Computed values

We ran r²SCAN+rVV10 on a shorted KNbO₃-based FeCAP (P4mm phase, (001) orientation) with V(001) electrodes (16 cation planes thick, ending in NbO2 below and KO above, bcc V strained to fit the film, abrupt single-domain model, polarized away from the top interface, reached by spontaneous reversal from the opposite polarity) (remark: not checked against measurements; the electrode is strained by up to 5.8%; sensitive to the k-mesh; carriers spilled into the film in r2SCAN+rVV10, so barriers and fields reflect a pinned band edge, not the interface) and found that its electric displacement D at the film center is 39.0 μC/cm2.